Calculated properties

Crystal & System & Functional & Remark & Chemical shift ΔEb of the C 1s core level relative to C with 3 H and one N as bonded neighbours in an isolated HSi(NMe2)3 molecule [eV] \\
\hline
β-Si3N4(0001) with 6.0 NH2 and 6.0 NH per nm² & C atom (in C2H7NSi; bonded to 3 H and N; one of 2 alike) of the adsorbed product of the step N-SiH(NMe2)2* + H → N-SiH(NMe2)* + HNMe2 (earlier: SiH(NMe2)3 binds at N-H and loses NMe2 as HNMe2), coverage 0.67 per nm² & HSE06 ΔSCF on r²SCAN+rVV10 geometries & not checked against measurements; the product may have lower forms & -1.06 \\